Crystal, Space group, Method, Remark, E_form [eV/atom]
In₃Ga₂P₂Sb₃, "R3m, No. 160", PET-OMAD-S (machine-learned potential), -, -0.08
AuInS₂, "R-3m, No. 166", WC, doubtful: it includes the strain energy of another functional's geometry, -0.38
Sn₄Te₄SeS, "P2/m, No. 10", DFT-r2SCAN, doubtful: it includes the strain energy of another functional's geometry, -0.26
TiNbGe, "P4/nmm, No. 129", SOGGA, -, -0.60